Calculations on IrGe2 [I4_1/acd] with r²SCAN yield a volume of 16 Å³/atom.
With r²SCAN+rVV10, we obtain for Na2BiSbSe4 [Imma] a volume of 26 Å³/atom.